## bare TiN(100) versus amorphous Si3N4 with 4.3 NH2 and 4.3 NH per nm², initial uptake of tricarbonyl(trimethylenemethane)ruthenium with no inhibitor, precursor at 10 Pa
transition-state theory on optB88-vdW//r2SCAN+rVV10 (no better than guessing on published processes) results
remark: r2SCAN+rVV10 missed its lab check on sticking probabilities; first steps on ideal surfaces, not a film's selectivity; one patch of a glass that a learned potential made; the limits are for a further step that takes 1 s or no time; the slab has a lower form; this approach missed its lab check on selectivity
lower bound on log₁₀(r_TiN(100)/r_Si3N4) at 150 °C: 5.0
lower bound on log₁₀(r_TiN(100)/r_Si3N4) at 250 °C: 1.6
lower bound on log₁₀(r_TiN(100)/r_Si3N4) at 350 °C: -0.8
upper limit of the base-10 logarithm of the uptake rate on TiN(100) relative to Si3N4 at 150 °C: 11.7
upper limit of the base-10 logarithm of the uptake rate on TiN(100) relative to Si3N4 at 250 °C: 11.2
upper limit of the base-10 logarithm of the uptake rate on TiN(100) relative to Si3N4 at 350 °C: 9.0

## the reaction Ru(chd)* → Ru* + chd* on Ru(0001) precovered with 1.9 C6H6 per nm², 1.59 nm² cell, chd: 1,3-cyclohexadiene
RPBE//rev-vdW-DF2 results
remark: this method puts whole depositions too far uphill
reaction energy with each species adsorbed separately: 1.44 eV

## ruthenium diboride (RuB2) [Pmmn]
rev-vdW-DF2 results
remark: not checked against measurements; has imaginary modes
formation energy: -0.28 eV/atom

## MgO/BeO superlattice (rock salt, (110) orientation), 4/2 periodicity in cation planes, mechanically free, P21 space group, pseudocubic axes chosen so that a ≤ b
LDA results
remark: not checked against measurements
lattice parameter a: 3.819 angstrom
lattice parameter b: 4.255 angstrom
cell length c: 4.311 angstrom
V_f.u.: 17.49 Å³
max. cell-angle deviation from 90°: 3.0 deg

## otherwise H-passivated Si(001)-2×1 surface, reaction AsH3(g) → AsH2* + H* (dissociative adsorption; AsH2 goes to the Si atom and H to the Ge atom) at the two atoms of one dimer (bare Si and bare Ge), surface cell area 2.36 nm²
RPBE//r2SCAN+rVV10 results
remark: r2SCAN+rVV10 missed its lab check on barriers
barrier height referenced to the adsorbed state: 0.58 eV
transition-state energy relative to the separated reactants: 0.22 eV
reverse activation energy: 1.79 eV

## bare Mo(110) vs. β-Si3N4(0001) (6.0 nm⁻² OH, 6.0 nm⁻² NH), initial uptake of Mo(C6H6)2 with no inhibitor, precursor supplied at 10 Pa
transition-state theory on r2SCAN+rVV10 (no better than guessing on published processes) results
remark: this method missed its lab check on sticking probabilities; first steps on ideal surfaces, not a film's selectivity; the limits are for a further step that takes 1 s or no time; the slab has a lower form; this approach missed its lab check on selectivity; uptake on Mo(110) may be too high; uptake on hydroxylated Si3N4 may be too low
lower bound on log10 of the Mo(110):hydroxylated Si3N4 uptake-rate ratio at 250 °C: 13.4
lower bound on log10 of the Mo(110):hydroxylated Si3N4 uptake-rate ratio at 350 °C: 11.9
upper limit of log10 of the uptake rate on Mo(110) over that on hydroxylated Si3N4 at 250 °C: 16.3
upper limit of log10 of the uptake rate on Mo(110) over that on hydroxylated Si3N4 at 350 °C: 16.5

## thermal ALD of RuAl on Al-terminated RuAl(100) from Ru(acac)2(CO)2, then Al(N(CH3)2)3, then H2, doses: 10 Pa for 2 s then 100 Pa for 10 s then 100 Pa for 10 s, with 5 s purges, acac: acetylacetonate
a mean-field microkinetic model on rev-vdW-DF2 (worse than guessing on published processes) results
remark: this model missed its lab check; the model has no sink for the precursor's carbon, so any that stays limits growth; saturation is unsure, as dense layers rebuild the surface; no growth of RuAl, with solid Al2O3 favoured; that may be false, as this functional puts deposition too far uphill; the co-reactant alone keeps depositing its own metal
net Al gain per ALD cycle at a substrate temperature of 300 °C: 0.00 atoms/nm²
net Ru gain per ALD cycle at a substrate temperature of 300 °C: 0.00 atoms/nm²

## a C dangling bond (backed by three Si) with N in place of the C near the interface of Al2O3 on 4H-SiC(0001), 1.1 Å into the 4H-SiC from interface 2, the C face, (000-1), of 4H-SiC against Al2O3
HSE results
remark: one site in one model
total spin magnetic moment (q = 0): 0.00 μ_B
shortest bond length of the N atom, to Si, charge state 0: 1.771 angstrom
q_IAO(N), charge state 0: -1.03 e

## interstitial Cl in amorphous Ga-Zn oxide (Ga:Zn = 1:1), charge -1, as a chloride ion, with Cl bonded to Zn at 2.32 Å, Ga at 2.63 Å
r²SCAN results
remark: a learned potential made the glass
highest harmonic frequency from a partial Hessian of the defect atoms only: 245 cm^-1
q_Bader of that Cl: -0.69 e

## antipolar orthorhombic (Pbca) Hf0.5Zr0.5O2 with Ge on 6.25% of the cation sites, clamped to the polar phase's (111) plane at +3% biaxial strain, in its own lowest orientation, one quasi-random Hf15Zr15Ge2O64 cell
r2SCAN+rVV10 results
ECN(O): 3.2
mean bond length of oxygen atoms: 2.132 angstrom

## (0001)-oriented α-Al2O3 with a hydroxylated surface, 15.3 bridge-bonded OH per nm², reaction O-H* + SiCl4 → O-SiCl3* + HCl (first ligand exchange), surface cell area 1.37 nm²
ωB97M-V//r2SCAN+rVV10 results
remark: not checked against measurements
E_ads before reaction (negative = bound): -0.49 eV
energy of the separated products relative to the separated reactants: -0.44 eV
energy change from the separated reactants to the separated products, at the energetically preferred site found: -0.59 eV

## splitting of a free, rearranged MnOCl2⁺ ion into neutral MnOCl and a singly charged chlorine cation
ωB97M-V//ωB97X-D3(BJ) results
remark: not checked against measurements; spin-contaminated
energy of dissociation at 0 K: 5.45 eV

## ZrO2 in the polar orthorhombic phase (space group Pca2_1, No. 29) with uncompensated V_O on 1.56% of O sites, unstrained Zr32O63 supercell
r²SCAN results
remark: not checked against measurements
orientationally averaged static dielectric constant, clamped cell: 25.8
direction-averaged optical permittivity: 5.25
ε_aa(0) at fixed strain, a being the long axis: 22.1
b-axis static k value at fixed strain: 27.8
clamped static relative permittivity along the polar axis c: 27.6

## beta1-PdZn, r2SCAN-optimized geometry
LAK results
average Fermi velocity: 12.4 ×10⁵ m/s

## molybdenum (Mo) [Im-3m], freestanding 0.95 nm thick membrane with (100) surface orientation, made, conduction along [001] at 300 K, 6 atomic planes thick
r²SCAN results
remark: not checked against measurements
ballistic conductance normalised to width: 11.6 G₀/nm
ballistic conductance per unit area: 0.950 ×10¹⁵ S/m²
ballistic conductance per area normalized to the bulk value: 0.772
conductivity normalised by its bulk value at the same constant τ: 0.426

## reactant complex of the gas-phase ligand exchange Nb((CH3)3CN)(N(CH3)2)3 + BH3 → NbH((CH3)3CN)(N(CH3)2)2 + BH2N(CH3)2, spin multiplicity 1
PW6B95-D3(BJ)//ωB97X-D3(BJ) results
remark: not checked against measurements
ΔH_298 with respect to the isolated reactants: -165.4 kJ/mol

## amorphous InGaZnO4 quenched at 3 K/ps, In atom (neighbours O at 2.05, 2.09, 2.12, 2.21, 2.40 and 2.42 Å; nearest metal Zn at 3.12 Å; 3.22 Å from the defect) at interstitial H (charge 0; as H on metal; nearest metals Zn at 1.8 Å, Ga at 2.2 Å, Zn at 2.4 Å, Zn at 2.6 Å and Ga at 2.7 Å)
r²SCAN results
remark: a learned potential made the glass; this method's Ga and In couplings were 30 to 70% too small in two measured radicals; the isotropic part lacks core polarization; this form is never the stable one in HSE06
¹¹⁵In isotropic hyperfine coupling constant: -28.5 MHz
¹¹⁵In hyperfine interaction along the principal axis of weakest coupling: -27.4 MHz
middle eigenvalue of the In-115 hyperfine matrix (ordered by magnitude): -28.1 MHz
principal ¹¹⁵In hyperfine coupling constant of greatest magnitude: -29.9 MHz

## Rh(C2H4)2(acac) adsorbate on Rh(211), acac: acetylacetonate
detailed balance with unit sticking on optB88-vdW//rev-vdW-DF2 results
remark: the same calculation in rev-vdW-DF2 missed its lab check on binding energies
log10 of the thermal desorption rate constant k_des in s⁻¹ at 200 °C: -10.0
log10 of the thermal desorption rate constant k_des in s⁻¹ at 300 °C: -4.9
log10 of the thermal desorption rate constant k_des in s⁻¹ at 400 °C: -1.3

## diamond cubic elemental silicon [Fd-3m], interstitial Fe atom, each chemical potential set to the energy per atom of the pure element
rev-vdW-DF2 with HSE06 band edges results
remark: a lower state may be missing; not checked against measurements
formation energy with the Fermi level at midgap: 1.46 eV
most stable charge state with the Fermi level at midgap: 0.00 e

## W(110) with adsorbed CH3C(CH)CH3
optB88-vdW//rev-vdW-DF2 results
remark: the same calculation in rev-vdW-DF2 missed its lab check
energy of formation from CH4(g) and H2(g): 1.92 eV

## gaseous IrF(NH2), name: amidofluoroiridium
r2SCAN-D4//ωB97X-D3(BJ) results
remark: not checked against measurements; a ground state's spin is unsure
IP_vert: 9.07 eV
adiabatic ionisation energy: 9.06 eV
vertical electron affinity: 1.41 eV
electron affinity E(optimized neutral) − E(optimized anion): 1.76 eV

## polar orthorhombic (Pca21) Hf0.5Zr0.5O2 with Ti on 6.25% of the cation sites, (111) film at 0% biaxial strain, one quasi-random Hf15Zr15Ti2O64 cell, uniform polarization reversal with the polar and spacer layers swapping roles
r²SCAN results
remark: not checked against measurements; another path to the same state is lower
ΔE_sw (switching barrier): 49.8 meV per formula unit

## bare C54-phase TiSi2(001), reaction Ru(tmm)(CO)3 → Ru(tmm)(CO)2* + CO* (Ru(tmm)(CO)3 = tricarbonyl(trimethylenemethane)ruthenium) at a full inhibitor layer of (dimethylamino)trimethylsilane (bound by SiMe3(NMe2) → SiC3H9* + C2H6N*; 1.3 per nm²), 1.57 nm² surface unit cell
rev-vdW-DF2//r2SCAN+rVV10 results
remark: not checked against measurements; from a constrained structure, not a true saddle; the inhibitors move aside, over an unknown barrier; the slab has a lower form
transition-state energy relative to the separated reactants: -0.83 eV
ΔE‡ shift of the TS level by the inhibitor (inhibited − uninhibited, best site on each): 1.43 eV

## electron-impact ion-pair formation from gas-phase Mo(O)H2 giving Mo(O)H⁺ and H⁻
ωB97M-V//ωB97X-D3(BJ) results
remark: not checked against measurements
E_th (thermochemical, 0 K): 10.08 eV

## m-zirconium oxide, As substituting for O, charge +2, spin 1/2, on the O site with 3 Zr at a mean 2.09 Å, about C1 symmetry, nucleus: O with 4 Zr at 2.14 to 2.31 Å, 2.81 Å from the atom with the most spin
DD-PBE0 on HSE06 geometries results
remark: this charge is never the stable one
¹⁷O isotropic hyperfine coupling constant: -17.5 MHz
b(¹⁷O) in A∥ = a + 2b: -6.16 MHz
¹⁷O quadrupolar coupling constant C_Q: 0.67 MHz
atomic spin population (Voronoi partitioning): 0.046 electrons

## indium gallium oxide (amorphous, 1 In per 5 Ga), In atom (neighbours O at 2.08, 2.09, 2.10, 2.31, 2.44 and 2.61 Å; nearest metal Ga at 3.11 Å; 6.82 Å from the defect) at an O vacancy holding one H (charge 0; as H on metal; the missing O was bonded to 3 Ga; nearest metals Ga at 1.6 Å, Ga at 1.9 Å, Ga at 2.3 Å, Ga at 3.4 Å and Ga at 3.6 Å)
HSE06 on r2SCAN geometries results
remark: not checked against measurements; a learned potential made the glass; this method's Ga and In couplings were 30 to 70% too small in two measured radicals; the isotropic part lacks core polarization; this form is never the stable one in HSE06
¹¹⁵In isotropic hyperfine coupling constant: 55.3 MHz
¹¹⁵In hyperfine interaction along the principal axis of weakest coupling: 53.6 MHz
middle eigenvalue of the In-115 hyperfine matrix (ordered by magnitude): 53.8 MHz
principal ¹¹⁵In hyperfine coupling constant of greatest magnitude: 58.5 MHz

## gas-phase reaction HF + cyclo[OSiH2OSiH2OSiH2] → HOSiH2OSiH2OSiH2F, second reactant: a molecular model of a siloxane ring of three Si; surface modeled: silica
ωB97M-V//ωB97X-D3(BJ) results
remark: not checked against measurements
ΔH‡(298 K) relative to separated reactants on the singlet surface: 62.1 kJ/mol

## neutral B atom interacting with a neutral Pd atom in vacuum, lowest electronic state found, relative to the separated-atom limit
scalar-relativistic ωB97M-V results
remark: not checked against measurements
interaction energy ΔE_int at 0.125 Å: 10507.3 eV
interaction energy ΔE_int at 0.15 Å: 7618.7 eV
interaction energy ΔE_int at 0.2 Å: 4503.8 eV
interaction energy ΔE_int at 0.25 Å: 2873.0 eV
interaction energy ΔE_int at 0.3 Å: 1890.6 eV
interaction energy ΔE_int at 0.35 Å: 1284.5 eV

## Y_Hf at the 180° domain wall on (010) in polar orthorhombic Hf0.5Zr0.5O2 (space group Pca2_1), with the tetragonal pattern kept and the polar layers in register, cations ordered in planes that alternate along c, at -2% biaxial strain across the polar axis, charge -1, defect at (0, 0, 0) of the non-polar parent's cell, one defect per 53 Å² of wall, wall moving with oxygen staying in its cation tetrahedron
HSE06 on r2SCAN+rVV10 geometries results
remark: not checked against measurements
domain-wall motion barrier without the defect, for the same wall area: 0.098 eV

## dissociative attachment process e + IrF6 → F⁻ + IrF5 in the gas phase
r2SCAN-D4//ωB97X-D3(BJ) results
remark: not checked against measurements; includes a large, rough spin-orbit shift
E_th (thermochemical, 0 K): 0.38 eV

## amorphous phase of In-Ga-Zn-O with 1:1:4 cation stoichiometry, Ga atom (bonded to 4 O; 3.97 Å from the defect) at an O vacancy (charge +2; the missing O was bonded to 1 In, 1 Ga and 1 Zn; nearest metals Ga at 1.9 Å, In at 2.1 Å, Zn at 2.3 Å, Zn at 3.2 Å and Zn at 3.3 Å)
r²SCAN results
remark: not checked against measurements; a learned potential made the glass; includes a lasting rearrangement of the glass; without the cell's charged background, about 0.2 eV higher per unit of positive charge; with the core hole its sign may differ
Ga 1s binding energy shift in the initial-state approximation, relative to the Ga mean in the pristine film: -0.19 eV
defect-induced initial-state shift in the Ga 1s binding energy of the same atom: -0.10 eV

## TiN(100) (clean surface), surface Ti atom (bonded to 5 N, and to O of the adsorbate; 0.5 Å above the adsorbate-free surface's top heavy atom; one of 3 alike) beside reacted O3 (split into 3 × O (on Ti)), areal coverage of 0.86 per square nanometer
RPBE ΔSCF on r2SCAN+rVV10 geometries results
remark: its lab check passed, but had no case like this; its calibration, in a metal, may not carry over; other products may be lower
Ti 2p3/2 binding energy (referenced to the Fermi level, calibrated to one measured line): 454.81 eV